DFT results

At the PBEsol level, an aluminum atom occupying a gallium lattice site (site 6 of 8) in Ga8P7As [P3m1] (1 of 24 replaced) shows a theoretical widest gap near the Fermi level of 0.993 eV and a theoretical gap between filled and empty levels of 0.993 eV.
According to HLE17, a lutetium atom occupying a scandium lattice site (site 2 of 3) in Sc3In2Al3N8 [P3m1] (8.33% Lu substitution) has a theoretical widest gap near the Fermi level of 1.949 eV and a theoretical gap between filled and empty levels of 1.949 eV.
According to HSE06, Si6CGe5 [C222] has a theoretical widest gap near the Fermi level of 0.664 eV and a theoretical gap between filled and empty levels of 0.664 eV.
According to HSE06, a cadmium atom occupying a scandium lattice site in Sc2Mn2O7 [Fd-3m] (1 of 8 replaced) has a theoretical widest gap near the Fermi level of 2.384 eV, a theoretical gap between filled and empty levels of 0.000 eV, a net spin moment of the cell of 23 μB and a largest spin moment on one atom of 3.020 μB.